Computed values

[DFT-r2SCAN] Rb₃Pr₂NdO₆ [C2/m, No. 12]: ΔE(VB1–VB2) = 0.00 eV